Computed values

Q: What does r2SCAN-L give for Mg4Ag3PtSb4 (#215) (remark: doubtful)?
A: The mixing enthalpy with respect to F-43m MgPtSb and F-43m MgAgSb is -5.106 meV per atom.